Within r²SCAN, BaPb2O3 (C2/c) is found to have a CBM effective mass of 0.76 m0.
Within LDA, NaSrAs (F-43m) is found to have a CBM effective mass of 0.16 m0.
orthorhombic AlGa2In3Sb6 (Pmm2) was studied in r2SCAN+D3(BJ)-ATM, where its CBM effective mass equals 0.03 m0.
Within MGGAC, tetragonal Ga2MgGeN4 (I-42m) is found to have a CBM effective mass of 0.22 m0.